DFT results

| formula | system | theory | remark | activation energy of the defect's diffusivity (charge +1, 100 to 400 °C) [eV] | log10 of the diffusivity's Arrhenius prefactor in cm²/s (charge +1, 100 to 400 °C) |
|---|---|---|---|---|---|
| interstitial H in amorphous In-Zn oxide (In:Zn = 1:5) | 150-atom sample no. 3 | DD-PBE0 + transition-state theory with r²SCAN prefactors | a learned potential made the glass; the activation energy is too high, to judge by measurements | 1.15 | -1.2 |
| hydrogen interstitial defect in amorphous In-Ga-Zn oxide of metal composition In:Ga:Zn = 3:2:1 | 174-atom supercell, sample 3 | DD-PBE0 + transition-state theory with r²SCAN prefactors | a learned potential made the glass; the activation energy is too high, to judge by measurements | 1.50 | 0.1 |